Si3H8 adsorbed on the PF3-precovered Si-terminated Mo3Si(110) surface (3.7 PF3/nm²), periodic surface cell of 1.35 square nanometres by r2SCAN+rVV10//rev-vdW-DF2 (remark: the same calculation in rev-vdW-DF2 missed its lab check on clean surfaces; the layer rearranges into a higher form than its reference, and a lower one may exist; it may split as it lands) → change in adsorption energy from the clean surface (positive if weaker) 0.69 eV
Ir(acetylacetonato)3 on (111)-oriented Ir with predeposited Zn at an areal density of 15.5 atoms/nm², 1.61 nm² cell, acac: acetylacetonate by rev-vdW-DF2 (remark: this method missed its lab check on clean surfaces; the clean surface was searched harder than the layer; it binds differently on the clean surface) → change in adsorption energy from the clean surface (positive if weaker) 1.72 eV
Ru(CO)2 on Ru(0001) with 3.9 preadsorbed N atoms per nm², periodic surface cell of 1.02 square nanometres by RPBE//rev-vdW-DF2 (remark: the same calculation in rev-vdW-DF2 missed its lab check on clean surfaces; a ligand is bound by another atom than usual; the search may have missed a lower arrangement of the layer) → change in adsorption energy from the clean surface (positive if weaker) 0.01 eV
SiH3SiHSiH3 adsorbed on Si-terminated NbSi2(10-12) precovered with 13.7 Si per nm², 1.53 nm² cell by RPBE//rev-vdW-DF2 (remark: the same calculation in rev-vdW-DF2 missed its lab check on clean surfaces; an adsorbed state may be short-lived; the layer has a lower arrangement that the search missed) → change in adsorption energy from the clean surface (positive if weaker) 0.48 eV
NH2 on (CH3)3CN/Mo(321) at a precoverage of 3.0 (CH3)3CN/nm², periodic surface cell of 1.67 square nanometres by rev-vdW-DF2 (remark: this method missed its lab check on clean surfaces; the layer has a lower arrangement that the search missed; the search may have missed a lower arrangement of the layer; the clean surface's cell may differ in width) → change in adsorption energy from the clean surface (positive if weaker) 0.20 eV
SiH3 adsorbed on Si-terminated IrSi(011) (axes b < a < c) precovered with 8.9 CH3 per nm², periodic surface cell of 1.57 square nanometres by rev-vdW-DF2 (remark: this method missed its lab check on clean surfaces; an adsorbed state may be short-lived; the layer has a lower arrangement that the search missed) → change in adsorption energy from the clean surface (positive if weaker) 0.64 eV
HCOO adsorbed on the (211) face of rhodium after preadsorption of 1.7 C5H4CH3 groups per nm², periodic surface cell of 1.78 square nanometres by optB88-vdW//rev-vdW-DF2 (remark: the same calculation in rev-vdW-DF2 missed its lab check on clean surfaces; the layer has a lower arrangement that the search missed; the clean surface's cell may differ in width) → change in adsorption energy from the clean surface (positive if weaker) -0.16 eV
Al(CH3)3 adsorbed on the mixed aluminum/iridium-terminated (110) face of IrAl already covered with 7.8 chlorine atoms per square nanometer, periodic surface cell of 1.02 square nanometres by rev-vdW-DF2 (remark: this method missed its lab check on clean surfaces; the layer rearranges into a higher form than its reference, and a lower one may exist; it may split as it lands; a bond is so stretched that an adsorbate may be little more than its pieces; an adsorbed state may be short-lived; it binds differently on the clean surface) → change in adsorption energy from the clean surface (positive if weaker) 0.94 eV
SiH3N(CH3)2 adsorbed on Ni-terminated δ-Ni2Si(100) (axes b < a < c) precovered with 2.9 CH2CHCH2 per nm², 1.05 nm² cell by optB88-vdW//rev-vdW-DF2 (remark: the same calculation in rev-vdW-DF2 missed its lab check on clean surfaces; the layer rearranges into a higher form than its reference, and a lower one may exist; it may split as it lands; an adsorbed state may be short-lived) → change in adsorption energy from the clean surface (positive if weaker) 0.84 eV
Al(C2H5)3* on Al/Ni-terminated NiAl(110) with 3.0 EtCp/nm², periodic surface cell of 1.64 square nanometres by RPBE//rev-vdW-DF2 (remark: the same calculation in rev-vdW-DF2 missed its lab check on clean surfaces; it may split as it lands; the clean surface's cell may differ in width; it binds differently on the clean surface) → change in adsorption energy from the clean surface (positive if weaker) -0.04 eV
Si3H8 adsorbed at Ni/Si-terminated NiSi(111) with 1.9 nm⁻² of pre-adsorbed dmap, 1.54 nm² cell, dmap: 1-dimethylamino-2-propoxide by RPBE//rev-vdW-DF2 (remark: the same calculation in rev-vdW-DF2 missed its lab check on clean surfaces; an adsorbed state may be short-lived; it may split as it lands; the layer has a lower arrangement that the search missed; the clean surface's cell may differ in width) → change in adsorption energy from the clean surface (positive if weaker) -0.12 eV
HI on PtSi(011) (axes b < a < c), Si termination, precovered with 6.3 I per nm², periodic surface cell of 1.58 square nanometres by r2SCAN+rVV10//rev-vdW-DF2 (remark: the same calculation in rev-vdW-DF2 missed its lab check on clean surfaces; the surface itself rearranges; an adsorbed state may be short-lived) → change in adsorption energy from the clean surface (positive if weaker) 0.03 eV